{"compound": "CdZnSnSe4", "space_group": "I-4", "system": "+1% biaxial strain in the (001) plane", "method": "DFT (r2SCAN)", "strain-induced change in total energy [meV atom⁻¹]": 0.746, "half-trace of the in-plane stress tensor (compression negative) [GPa]": 0.431}
{"compound": "KInS", "space_group": "P21/m", "system": "+1% biaxial strain in the (001) plane", "method": "DFT (r2SCAN)", "strain-induced change in total energy [meV atom⁻¹]": 0.452, "half-trace of the in-plane stress tensor (compression negative) [GPa]": 0.236}
{"compound": "Cs2H4Mg", "space_group": "I4/mmm", "system": "+1.6% uniaxial strain along [100], other dimensions held", "method": "DFT (r2SCAN)", "strain-induced change in total energy [meV atom⁻¹]": 0.541, "applied uniaxial stress (σ > 0 for tension) [GPa]": 0.548}
{"compound": "HfSeTe", "space_group": "P3m1", "system": "+2% biaxial strain in the (0001) plane", "method": "r2SCAN+rVV10", "strain-induced change in total energy [meV atom⁻¹]": 7.779, "half-trace of the in-plane stress tensor (compression negative) [GPa]": 2.243}
{"compound": "brownmillerite-type In2O5Sr2", "system": "+2% uniaxial strain along [001]", "method": "DFT (r2SCAN)", "strain-induced change in total energy [meV atom⁻¹]": 2.567, "applied uniaxial stress (σ > 0 for tension) [GPa]": 2.662}
{"compound": "hcp Fe", "space_group": "P63/mmc", "system": "+1.5% biaxial strain in the (11-20) plane, other dimensions held", "method": "EAM (force field)", "strain-induced change in total energy [meV atom⁻¹]": 2.615, "half-trace of the in-plane stress tensor (compression negative) [GPa]": 2.116}
{"compound": "SnO", "space_group": "Pmn21", "system": "+1.2% shear strain between [100] and [001]", "method": "rVV10", "strain-induced change in total energy [meV atom⁻¹]": 0.192, "σ_shear [GPa]": 0.257}
{"compound": "ZnTe", "space_group": "F-43m", "system": "+0.8% uniaxial strain along [111]", "method": "PET-MAD-S 1.6 (machine-learned potential)", "strain-induced change in total energy [meV atom⁻¹]": 0.492, "applied uniaxial stress (σ > 0 for tension) [GPa]": 0.657}
{"compound": "Al4GaInN3P3", "space_group": "Cm", "system": "+1.5% uniaxial strain along [100]", "method": "SevenNet-l3i5 (machine-learned potential)", "strain-induced change in total energy [meV atom⁻¹]": 1.088, "applied uniaxial stress (σ > 0 for tension) [GPa]": 1.476}
{"compound": "CdF6SrZn", "space_group": "P312", "system": "+2% biaxial strain in the (0001) plane, other dimensions held", "method": "AM05", "strain-induced change in total energy [meV atom⁻¹]": 6.297, "half-trace of the in-plane stress tensor (compression negative) [GPa]": 3.067}
{"compound": "barium nickel trioxide", "space_group": "P63mc", "system": "+1.5% uniaxial strain along [11-20]", "method": "mBEEF", "strain-induced change in total energy [meV atom⁻¹]": 0.971, "applied uniaxial stress (σ > 0 for tension) [GPa]": 1.856}
{"compound": "Ge5Si2Sn", "space_group": "Cmm2", "system": "+1.5% biaxial strain in the (001) plane", "method": "PET-OMat-S (machine-learned potential)", "strain-induced change in total energy [meV atom⁻¹]": 3.692, "half-trace of the in-plane stress tensor (compression negative) [GPa]": 1.536}
{"compound": "AlCoLiV", "space_group": "F-43m", "system": "+1.2% biaxial strain in the (001) plane", "method": "vdW-DF-cx", "strain-induced change in total energy [meV atom⁻¹]": 2.664, "half-trace of the in-plane stress tensor (compression negative) [GPa]": 3.115}
{"compound": "CdSSe5Zn5", "space_group": "Cm", "system": "+2.4% shear strain between [001] and [010]", "method": "PET-OMAD-S (machine-learned potential)", "strain-induced change in total energy [meV atom⁻¹]": 0.944, "σ_shear [GPa]": 0.546}
{"compound": "wurtzite indium monoarsenide", "system": "-1.5% biaxial strain in the (0001) plane", "method": "PET-OMAD-S (machine-learned potential)", "strain-induced change in total energy [meV atom⁻¹]": 4.480, "half-trace of the in-plane stress tensor (compression negative) [GPa]": -1.717}
{"compound": "orthorhombic caesium lead bromide", "system": "-0.8% uniaxial strain along [001]", "method": "PET-OMat-S (machine-learned potential)", "strain-induced change in total energy [meV atom⁻¹]": 0.089, "applied uniaxial stress (σ > 0 for tension) [GPa]": -0.088}